Computed values

Crystal; Symmetry; Case; Method; Remark; Result; observed
cadmium thiochromite thiospinel; -; -; r²SCAN; -; "theoretical width of the largest electronic gap close to EF 1.283 eV; theoretical energy separation between the highest filled and lowest empty states 1.283 eV"; optical gap = 1.6 eV (spinel, 300 K, approximate)
Hf2PdNiSi4; Pm; Ge substituting for Si (site 4 of 4), 1 in 16; vdW-DF-C09; doubtful: it includes the strain energy of another functional's geometry; substitution energy 0.20 eV; -
VCrMnSi; F-43m; -; PBEsol; -; "D(E) averaged from about 0.2 eV below to about 0.2 eV above EF 0.884 states/eV per atom; mean carrier speed at the Fermi energy 2.174 10⁵ m/s; spin polarisation of the electronic states near the Fermi level -47.46 %; Hill shear modulus 114.0 GPa; Hill Young's modulus EH 291.9 GPa; elastic tensor component C11 331.1 GPa"; -
ZrSn3SSe7; P1; -; revPBE0; -; "theoretical width of the largest electronic gap close to EF 1.175 eV; theoretical energy separation between the highest filled and lowest empty states 1.175 eV"; -
Rb3KZn2Ge2; Pm; Sr replacing Rb (site 3 of 3), 1 in 12; r²SCAN+rVV10; doubtful; "total spin moment ms of the cell 0.254 Bohr magnetons; maximum site-projected spin moment 0.015 Bohr magnetons"; -
Ni3AuSb8; R-3; neutral Sb-on-Ni antisite, 48-atom cell; r²SCAN+rVV10; -; D(E) averaged from about 0.4 eV below to about 0.4 eV above EF 0.373 states/eV per atom; -
LuCo2Ge2; I4/mmm; (100) surface, 7.7 Å film; PBEsol; -; surface energy γ 2.04 J/m2; -
CaCu2Al2; I4/mmm; neutral Al vacancy (4-fold site), 30-atom cell, from the pure elements; r²SCAN; -; ΔEf 1.75 eV; -
BaMo3Se3; P6_3/m; -; optB86b-vdW; doubtful: it includes the strain energy of another functional's geometry; formation energy -0.86 eV/atom; -
Si2CGe; Pmc2_1; neutral Ge-on-Si antisite (site 3 of 4), 32-atom cell; r²SCAN+SOC; -; D(E) averaged from about 0.4 eV below to about 0.4 eV above EF 0.068 states/eV per atom; -
Fe5W3B8; C2; -; r²SCAN; -; theoretical band gap Eg 0.00 eV; -
RhPt2Zn; -; (100) film, about 8 Å thick ({110} on the underlying tetragonal axes); HSE06; -; net magnetization 0.23 Bohr magnetons per atom; -
(11-20)-oriented Ba2Pt6AlP surface; R-3m; 13.1 Å film; HSE06; -; electron work function 4.26 eV; -
(001)-oriented Li9BiSb2 surface; Immm; 13.9 Å film; HISS+SOC; -; theoretical band gap Eg 1.18 eV; -
corundum-type indium sulphide; -; Ti replacing In, 1 in 16; LDA; -; "total spin moment ms of the cell 0.926 Bohr magnetons; maximum site-projected spin moment 0.760 Bohr magnetons"; -
(110)-oriented BaScAuTe3 surface; P2_1/m; 11.5 Å film; mBEEF; -; E_vac − E_CBM 3.32 eV; -
Sr6InAl; I4/mmm; -; r²SCAN; -; D(E) averaged from about 0.2 eV below to about 0.2 eV above EF 0.885 states/eV per atom; -
NbSnS3Se; Pm; -; r²SCAN+rVV10; -; average volume per atom 23.0 Å³/atom; -
La6CoSn2; P-62m; -; HSE06; -; D(E) averaged from about 0.4 eV below to about 0.4 eV above EF 0.945 states/eV per atom; -
Ti5Hf2C2N5; P-1; neutral N vacancy (next to 3 Hf and 3 Ti), 28-atom cell; r²SCAN-L; -; D(E) averaged from about 0.4 eV below to about 0.4 eV above EF 0.357 states/eV per atom; -
WMo3P6Sb2; Cm; -; GAM; -; D(E) averaged from about 0.4 eV below to about 0.4 eV above EF 0.206 states/eV per atom; -
CsCuBi2S4; P21/m; Se substituting for S (next to 4 Bi), 1 in 16; HSE06; -; avg. dopant–NN distance (4 neighbors) 2.995 Å; -
AgZn2GaO4; I-42m; neutral Zn vacancy, 32-atom cell; HSE06; -; "theoretical width of the largest electronic gap close to EF 1.655 eV; theoretical energy separation between the highest filled and lowest empty states 0.000 eV"; -
SnGe3O8; P2/m; Cl substituting for O (site 3 of 4), 1 in 32; BEEF-vdW; -; "theoretical width of the largest electronic gap close to EF 1.051 eV; theoretical energy separation between the highest filled and lowest empty states 0.000 eV"; -